[hybrid DFT (HSE06)] Ta2Nb4As3P3 (Cm, #8), phosphorus-site oxygen (next to 5 Nb and 1 Ta), 1/9 substitution: density of states within about 0.4 eV of the Fermi level = 0.203 states/eV per atom
[DFT-PBEsol] BaPd3Ga4 (P4/mmm, #123): formation energy = -0.6 eV/atom
[hybrid DFT (HSE06)] CoPTe (Pmn21), (100) surface, 7.2 Å film: ionization potential = 4.9 eV
[r2SCAN+rVV10] Ti2CrRh (P4/mmm), (110) surface, 8.5 Å film: magnetic moment = 0.5 μB/atom